DFT results

At the r2SCAN+rVV10 level, a Pca2_1 ZrO2 (001) slab in vacuum (6 cation layers) (polar axis c, 1×2 cell, with 2 × (OH⁻ added on the positive face and H⁺ added on the negative face), doped with 1 Sn for Zr per 53 Å² cell, dopants in the outermost cation layer at the polarization's negative face) (remark: not checked against measurements) shows a mean effective coordination number of Sn of 5.9, a mean bond length of Sn of 2.079 Å, a mean Bader charge of Sn of 2.52 e and a mean change in the bond vectors far from the dopants of 0.00 Å.